Calculated properties

We ran r²SCAN+U on Ca2CrF6 in P42/mnm and found that its average volume of calcium atoms by Bader partitioning is 11.9 Å^3, its average volume of chromium atoms by Bader partitioning is 10.8 Å^3 and its average volume of fluorine atoms by Bader partitioning is 16.3 Å^3.
When Cu5PuBr12 in C2/m is calculated with r²SCAN+U+rVV10, the average volume of copper atoms by Bader partitioning is 12.5 Å^3, the average volume of plutonium atoms by Bader partitioning is 19.1 Å^3 and the average volume of bromine atoms by Bader partitioning is 31.7 Å^3.
When Y8P3Te4Se in R-3m is calculated with r²SCAN+rVV10, the average volume of yttrium atoms by Bader partitioning is 16.1 Å^3, the average volume of phosphorus atoms by Bader partitioning is 31.6 Å^3, the average volume of tellurium atoms by Bader partitioning is 39.5 Å^3 and the average volume of selenium atoms by Bader partitioning is 31.7 Å^3.
We ran r2SCAN meta-GGA on MgZrTi3S8 in R-3m and found that its average volume of magnesium atoms by Bader partitioning is 5.7 Å^3, its average volume of zirconium atoms by Bader partitioning is 12.3 Å^3, its average volume of titanium atoms by Bader partitioning is 9.1 Å^3 and its average volume of sulfur atoms by Bader partitioning is 27.3 Å^3.
We ran r2SCAN meta-GGA on Sc3Ge in P4_2/n and found that its average volume of scandium atoms by Bader partitioning is 17.8 Å^3 and its average volume of germanium atoms by Bader partitioning is 34.2 Å^3.
When HfTi2Ni3PdAs4 in Pm is calculated with r2SCAN meta-GGA, the average volume of hafnium atoms by Bader partitioning is 13.1 Å^3, the average volume of titanium atoms by Bader partitioning is 10.4 Å^3, the average volume of nickel atoms by Bader partitioning is 12.6 Å^3, the average volume of palladium atoms by Bader partitioning is 18.4 Å^3 and the average volume of arsenic atoms by Bader partitioning is 20.1 Å^3.
We ran r2SCAN meta-GGA on BaNi2As4 in Immm and found that its average volume of barium atoms by Bader partitioning is 26.9 Å^3, its average volume of nickel atoms by Bader partitioning is 14.8 Å^3 and its average volume of arsenic atoms by Bader partitioning is 22.7 Å^3.
When LiFeAs in P4/nmm is calculated with r2SCAN meta-GGA, the average volume of lithium atoms by Bader partitioning is 3.7 Å^3, the average volume of iron atoms by Bader partitioning is 13.0 Å^3 and the average volume of arsenic atoms by Bader partitioning is 30.4 Å^3.
We ran r2SCAN meta-GGA on Ti5TaC3 in C2/m and found that its average volume of titanium atoms by Bader partitioning is 11.3 Å^3, its average volume of tantalum atoms by Bader partitioning is 20.1 Å^3 and its average volume of carbon atoms by Bader partitioning is 14.3 Å^3.
We ran r2SCAN meta-GGA on Ca6ScS8 in Fm-3m and found that its average volume of calcium atoms by Bader partitioning is 13.3 Å^3, its average volume of scandium atoms by Bader partitioning is 10.2 Å^3 and its average volume of sulfur atoms by Bader partitioning is 33.4 Å^3.
We ran r2SCAN meta-GGA on HfZrFe10 in Pmmm and found that its average volume of hafnium atoms by Bader partitioning is 14.8 Å^3, its average volume of zirconium atoms by Bader partitioning is 14.7 Å^3 and its average volume of iron atoms by Bader partitioning is 13.6 Å^3.
We ran r2SCAN meta-GGA on Sr2AgGa3 in Pmm2 and found that its average volume of strontium atoms by Bader partitioning is 20.6 Å^3, its average volume of silver atoms by Bader partitioning is 30.2 Å^3 and its average volume of gallium atoms by Bader partitioning is 28.1 Å^3.
When Na2W4O13 in P-1 is calculated with r2SCAN meta-GGA, the average volume of sodium atoms by Bader partitioning is 9.2 Å^3, the average volume of tungsten atoms by Bader partitioning is 9.2 Å^3 and the average volume of oxygen atoms by Bader partitioning is 15.7 Å^3.
When Tl4TiS4 in P2_1/c is calculated with r²SCAN+rVV10, the average volume of thallium atoms by Bader partitioning is 29.7 Å^3, the average volume of titanium atoms by Bader partitioning is 10.3 Å^3 and the average volume of sulfur atoms by Bader partitioning is 30.3 Å^3.
When La2RhCuAs2O2 in P-4m2 is calculated with r2SCAN meta-GGA, the average volume of lanthanum atoms by Bader partitioning is 19.7 Å^3, the average volume of rhodium atoms by Bader partitioning is 19.1 Å^3, the average volume of copper atoms by Bader partitioning is 13.4 Å^3, the average volume of arsenic atoms by Bader partitioning is 23.4 Å^3 and the average volume of oxygen atoms by Bader partitioning is 13.6 Å^3.
We ran r2SCAN meta-GGA on Nd2O2Se in P-3m1 and found that its average volume of neodymium atoms by Bader partitioning is 17.8 Å^3, its average volume of oxygen atoms by Bader partitioning is 15.3 Å^3 and its average volume of selenium atoms by Bader partitioning is 31.8 Å^3.